First-principles data

compound  symmetry  method  remark  ratio of bulk to shear moduli (K/G)  longitudinal sound velocity v<sub>L</sub> [km/s]  shear-wave speed c<sub>s</sub> [km/s]  average elastic wave velocity v<sub>m</sub> [km/s]  Debye temperature [K]  amorphous limit of the lattice thermal conductivity [W/(m K)]
C<sub>8</sub>H<sub>8</sub>O<sub>2</sub>  P-1  r²SCAN+rVV10  -  2.12  3.99  2.15  2.40  345  1.1
Sc<sub>2</sub>CuZn  Cmcm  r²SCAN  metallic, and in good metals electrons carry most of the heat  2.11  5.25  2.83  3.16  361  0.89